Simulation summary

TiSe2, sheet | GFN1-xTB (tight binding) | mean in-plane Young's modulus of the sheet: 35.71 N/m
GeSSe, 2D form | LDA | mean in-plane Young's modulus of the sheet: 54.95 N/m